vdW-DF-cx predicts that tetragonal BaCaGa (P4/nmm) (remark: doubtful: it includes the strain energy of another functional's geometry) has a formation energy per atom of -0.3 eV per atom. GW (G₀W₀@HSE06) gives Cd3Sn3Se5Te (P3m1) a calculated bandgap energy of 1.2 eV. PBEsol gives ZrVCSi (P-3m1) (remark: without LO-TO splitting) a highest-frequency Γ mode without LO–TO splitting of 626 cm^-1. r2SCAN predicts that tetragonal ZrPtGa5 (P4/mmm) has an electronic density of states near the Fermi level (within about 0.2 eV) of 0.368 states/eV per atom. HSE06 gives Ta2Ru3 (I4/mmm) a calculated bandgap energy of 0.0 eV. r2SCAN gives Cu5Ga (Cmmm) an electronic density of states near the Fermi level (within about 0.2 eV) of 0.308 states/eV per atom. PBEsol gives orthorhombic SrMgZn2H8 (Cmmm) (remark: doubtful: the gap is so narrow that the bands may be inverted) an electron band mass of 0.27 m₀. r2SCAN gives ScIn2Al (I-4m2) a lowest Γ-point phonon frequency excluding acoustic modes (imaginary reported as negative) of 78.61 cm^-1.